Simulation summary

Compound, Functional, Preferred charge state when the Fermi level lies at the middle of the band gap [e], Highest thermodynamically stable charge state [e], Most negative stable charge state [e]
CF on S's site in free-standing monolayer 2H-WS2, HSE06, -1, 0.00, -1